DFT results

Within HSE, tetragonal InAlN2 (I-42d, no. 122) is found to have a theoretical least direct gap of 2.54 eV. In experiments on Al0.5In0.5N (alloy, wurtzite, P63mc), the optical gap is 2.56 eV (film, sputtered on sapphire, degenerate n-type 10^20-10^21 cm-3, Burstein-Moss shifted).